Computed values

| Crystal | Space group | Functional | Remark | Result |
|---|---|---|---|---|
| orthorhombic Br1 Cl1 N2 Ti2 | No. 25 | PBE+D3(BJ) | - | a-axis lattice constant 3.298 Å; lattice parameter b 3.929 Å; cell length c 8.006 Å; density ρ 3.828 g/cm3; ⟨d_NN⟩ 2.174 Å |
| orthorhombic Mo3 S8 Sn1 | No. 25 | GFN1-xTB (tight binding) | doubtful: it relaxed to a cell whose proportions differ from the given one's by over 8% | near-Fermi-level density of states (DOS, window half-width ≈ 0.4 eV) 0.182 states/eV per atom; polycrystalline shear modulus in the Voigt-Reuss-Hill approximation 20.82 GPa; Young's modulus (Voigt–Reuss–Hill average) 55.10 GPa |